TaNbCo3Cu (Amm2, orthorhombic), substitutional tungsten impurity at the tantalum site (W_{Ta}), sublattice concentration 1/6 by DFT-r2SCAN → energy of substitution 0.6 eV
Sn5Ge8C (Cm, monoclinic), substitutional lead impurity at the tin site (Pb_{Sn}) (site 5 of 5), sublattice concentration 1/15 by AM05 (remark: doubtful: it includes the strain energy of another functional's geometry) → energy of substitution 0.7 eV
HfPd3Te7Se (P3m1, trigonal), substitutional lead impurity at the palladium site (Pb_{Pd}) (site 3 of 3), sublattice concentration 1/9 by rVV10 → energy of substitution 0.8 eV
rhombohedral perovskite LaCuO3, substitutional tellurium impurity at the copper site (Te_{Cu}), sublattice concentration 1/8 by SG4 (remark: doubtful: it includes the strain energy of another functional's geometry) → energy of substitution -2.6 eV
Ti2CuAl3 (P3m1), Pt substituting for Cu, 1 in 4 by PET-MAD-S 1.6 (machine-learned potential) → energy of substitution -1.8 eV
PdSnSe3 (C2/m, monoclinic), substitutional gallium impurity at the palladium site (Ga_{Pd}), sublattice concentration 1/6 by DFT-PBEsol (remark: doubtful: it includes the strain energy of another functional's geometry) → energy of substitution 0.1 eV
orthorhombic BeSiN2, substitutional chromium impurity at the silicon site (Cr_{Si}), sublattice concentration 1/8 by DFT-r2SCAN → energy of substitution 3.0 eV
PtPd3Ga4 (R3), Zn substituting for Ga (next to 6 Ga, 6 Pd and 1 Pt), 1 in 16 by DFT-r2SCAN → energy of substitution 0.4 eV
LaIr2Al3 (P6/mmm), Y substituting for La, 1 in 6 by DFT-PBEsol → energy of substitution -0.3 eV
BeAg2SnTe4 (I-42m, tetragonal), substitutional mercury impurity at the silver site (Hg_{Ag}), sublattice concentration 1/8 by r2SCAN+SOC (remark: doubtful: it includes the strain energy of another functional's geometry) → energy of substitution 0.1 eV
MnPd5S (P4/mmm, tetragonal), substitutional magnesium impurity at the manganese site (Mg_{Mn}), sublattice concentration 1/4 by BLYP (remark: doubtful: it includes the strain energy of another functional's geometry) → energy of substitution -1.4 eV
Cu3NbSeTe3 (R3m), P substituting for Se, 1 in 4 by DFT-r2SCAN → energy of substitution 1.4 eV
HfPtSi (Pnma, orthorhombic), substitutional copper impurity at the silicon site (Cu_{Si}), sublattice concentration 1/8 by MACE-MPA-0 (machine-learned potential) → energy of substitution 1.2 eV
La4GeAs2 (I-42d, tetragonal), substitutional copper impurity at the germanium site (Cu_{Ge}), sublattice concentration 1/4 by r2SCAN+rVV10 → energy of substitution 2.4 eV
L12 TaIr3 (Pm-3m), Zr substituting for Ta, 1 in 8 by TM (remark: doubtful: it includes the strain energy of another functional's geometry) → energy of substitution -0.3 eV
ScAlN2 (C2/m, monoclinic), substitutional tin impurity at the aluminum site (Sn_{Al}) (site 3 of 3), sublattice concentration 1/8 by DFT-HSE06 (remark: doubtful: it includes the strain energy of another functional's geometry) → energy of substitution 4.7 eV
AlSiCN (P3m1, trigonal), substitutional tin impurity at the silicon site (Sn_{Si}), sublattice concentration 1/18 by DFT (LDA) (remark: doubtful: it includes the strain energy of another functional's geometry) → energy of substitution 3.3 eV
Ba2LaPd4Sn3 (C222, orthorhombic), substitutional cesium impurity at the barium site (Cs_{Ba}), sublattice concentration 1/6 by DFT-r2SCAN → energy of substitution 1.9 eV
TaNbN (P-3m1, trigonal), substitutional tungsten impurity at the niobium site (W_{Nb}), sublattice concentration 1/8 by DFT-PBEsol → energy of substitution 1.4 eV
NiRhF6 (R-3, rhombohedral), substitutional platinum impurity at the nickel site (Pt_{Ni}), sublattice concentration 1/4 by r2SCAN+rVV10 → energy of substitution 2.7 eV
CsCu3S2 (P-3m1, trigonal), substitutional arsenic impurity at the sulfur site (As_{S}), sublattice concentration 1/12 by PET-OMat-S (machine-learned potential) → energy of substitution 1.9 eV
Sc3MoO6 (R-3), Hf substituting for Sc, 1 in 12 by DFT-r2SCAN → energy of substitution 1.5 eV
La2Rh4AgSn3 (C222, orthorhombic), substitutional antimony impurity at the tin site (Sb_{Sn}) (8-fold site), sublattice concentration 1/9 by PET-OMat-S (machine-learned potential) → energy of substitution -0.2 eV
Cr3Ir (Pm-3n, cubic), substitutional ruthenium impurity at the chromium site (Ru_{Cr}), sublattice concentration 1/24 by DFT-r2SCAN → energy of substitution -0.1 eV